Computed values

## LaNiSn (C2/m)
r²SCAN results
Sn 5s PDOS per atom integrated over occupied states: 1.4
centre of gravity of the occupied Sn 5s states with respect to the Fermi energy: -7.82 eV
Sn 5p PDOS per atom integrated over occupied states: 2.9
centre of gravity of the occupied Sn 5p states with respect to the Fermi energy: -2.67 eV

## Cs6SnCl8 (R-3)
r2SCAN+rVV10 results
VB1–VB2 splitting: 1.17 eV

## V6Ru5Ir (P2/m)
r²SCAN results
DOS at E_F: 0.45 per eV per atom

## AuBaSi3Sr (Fmmm)
r²SCAN results
absorptive part of the interband relative permittivity at 0.5 eV: 12
absorptive part of the interband relative permittivity at 0.75 eV: 18
absorptive part of the interband relative permittivity at 1 eV: 22
absorptive part of the interband relative permittivity at 1.25 eV: 10
absorptive part of the interband relative permittivity at 1.5 eV: 11
absorptive part of the interband relative permittivity at 2 eV: 16

## HoNaO4Si (Pnma)
r2SCAN shifted to the HSE06 gap results
refractive index at 589 nm for light polarized along a: 1.70
n (E ∥ b, λ = 589 nm): 1.68
refractive index n_c at 589 nm: 1.67

## NbFePt4 (C2/m)
r²SCAN results
DOS at E_F: 0.55 per eV per atom

## Ag2Au9Ga (P4/mmm)
r²SCAN results
absorptive part of the interband relative permittivity at 3 eV: 8.4
absorptive part of the interband relative permittivity at 5 eV: 4.6

## Ag3LaSn2 (C2/m)
r²SCAN results
calculated E_g^SOC: 0.00 eV

## Gd2TiO5 (Pnma)
r²SCAN results
bulk modulus: 134 GPa

## Rb2TlZrOF5 (I4mm)
r2SCAN shifted to the HSE06 gap results
direct absorption edge (α = 1 μm⁻¹): 5.32 eV
calculated excess of the optical onset over the energy gap: 0.08 eV
direct absorption edge (α = 10 μm⁻¹): 5.66 eV
coefficient of direct absorption for 589 nm light: 0.00 per μm
η_max of an ideal 0.5 μm thick solar cell (direct transitions only): 0.0 %

## Zn2(SeO3)Cl2 (P21/c)
r2SCAN+rVV10 shifted to the HSE06 gap results
refractive index at 589 nm at 44° to the c axis: 1.77
index of refraction at 34° to the a-axis for a wavelength of 589 nm: 1.82
n (E ∥ b, λ = 589 nm): 1.85
experiment: Zn2(SeO3)Cl2 (sophiite, Pccn): refractive index 1.726 (at 589 nm, middle principal value)

## 6H-Ba3O9SrTa2
r²SCAN results
average Ba Bader charge: 1.60 e
average Sr Bader charge: 1.62 e
average Ta Bader charge: 2.91 e
average O Bader charge: -1.36 e